Calculated properties

* In3Ga2P4Sb (space group R3m), (11-20) surface, 8.2 Å film: HSE valence band maximum below the vacuum level 5.40 eV
* Ba$_{2}$Pt$_{2}$Ga$_{2}$SnPbGe$_{2}$ (space group C2): TM (remark: doubtful: it includes the strain energy of another functional's geometry) enthalpy of mixing ΔH$_{mix}$ from the Aem2 end members BaPtGaSnGe and BaPtGaPbGe 1.984 meV atom⁻¹
* (0 1 0) AuSnSbTe$_{3}$ surface (space group P2$_{1}$/m), thickness t = 6.4 Å: vdW-DF2 calculated energy band gap 0.59 eV
* LaCuO$_{3}$ (space group R$\bar{3}$c), Y$_{La}$, 1 out of 8: GGA-PBEsol density of electronic states g(E) within roughly 0.4 eV on either side of the Fermi level 0.265 states/eV per atom
* HgGeF$_{6}$ (space group R$\bar{3}$), In$_{Hg}$, 1 out of 4: r²SCAN calculated maximum gap around the Fermi energy 3.114 eV, calculated HOMO-LUMO gap 0.000 eV
* Pt4NiGa (space group Cmmm), (100) surface, 7.8 Å film: r²SCAN surface energy per unit area 1.99 J m-2
* Cs$_{2}$LiBi (space group Cmcm), neutral V$_{Li}$, vs. pure elements, 32 atoms/cell: r²SCAN+rVV10 energy of formation 1.54 eV
* Ti3Au4Al (space group I4/mmm), (100) surface, 4.4 Å film: PBEsol+SOC electron work function 4.44 eV
* In$_{3}$Se$_{4}$ (space group R$\bar{3}$m), Pd$_{In}$ (3-fold site), 1 out of 12: PET-OMat-S (machine-learned potential) (remark: doubtful: it includes the strain energy of another functional's geometry) ΔE$_{sub}$ 0.84 eV
* (10$\bar{1}$0) UIrSn surface (space group P$\bar{6}$2m), thickness t = 12.6 Å: GGA-PBEsol electron work function 3.31 eV
* Mo$_{4}$S$_{5}$Se$_{2}$Te (space group Pm), nanosheet, 2-layer: r²SCAN+D3(BJ)-ATM+SOC calculated energy band gap 0.93 eV
* (1 1 0) Ti$_{4}$PtZn surface (space group P4/mmm), thickness t = 8.8 Å: HSE electron work function 4.22 eV
* MnSn$_{2}$SbO$_{8}$ (space group Cmmm), neutral V$_{O}$ (next to 1 Mn, 1 Sb and 1 Sn), 24-atom host supercell: HSE density of electronic states g(E) within roughly 0.4 eV on either side of the Fermi level 0.000 states/eV per atom, total spin magnetic moment of the cell 8 Bohr magnetons, maximum local spin moment 3.523 Bohr magnetons
* Tl$_{8}$Al (space group C2/m): r²SCAN density of electronic states g(E) within roughly 0.4 eV on either side of the Fermi level 0.462 states/eV per atom
* ScGe$_{3}$ (space group Cmcm): SevenNet-l3i5 (machine-learned potential) formation enthalpy -0.41 eV per atom
* AgTeI (space group C2/m), (010) surface, 8.4 Å film: GGA-PBEsol surface energy per unit area 0.37 J m-2
* Pd3NiSb8 (space group R-3): OFR2 calculated energy band gap 0.00 eV
* InGaAsSb (space group P4mm): GGA-PBEsol density of electronic states g(E) within roughly 0.4 eV on either side of the Fermi level 0.396 states/eV per atom
* YZr$_{2}$Pt$_{9}$ (space group P4/mmm), W$_{Zr}$, 1 out of 4: OFR2 density of electronic states g(E) within roughly 0.4 eV on either side of the Fermi level 0.316 states/eV per atom
* Ca$_{2}$Zn$_{3}$Ge (space group Pmc2$_{1}$): GGA-PBEsol lattice parameter a 4.372 Å, unit-cell parameter b 7.673 Å, length of lattice vector c 7.119 Å, density 4.852 g/cm^3, mean NN distance 2.720 Å, shortest interatomic distance 2.549 Å
* Sc3Ir6Al2Ga19 (space group P1), far pair: HSE (remark: doubtful: it includes the strain energy of another functional's geometry) binding energy E$_{b}$ of the defect pair (negative for attraction) -0.255 eV
* BaTiP$_{2}$O$_{8}$ (space group P$\bar{3}$): LDA (remark: doubtful) effective mass of electrons 3.33 m_0
* (1 0 1) BaScAs surface (space group P4/nmm), thickness t = 15.9 Å: r²SCAN+SOC electron work function 2.26 eV
* Pt$_{5}$S$_{5}$Se$_{3}$Te$_{2}$ (space group P3m1), Bi$_{Se}$ (site 1 of 3), 1 out of 9: rVV10 density of electronic states g(E) within roughly 0.4 eV on either side of the Fermi level 0.350 states/eV per atom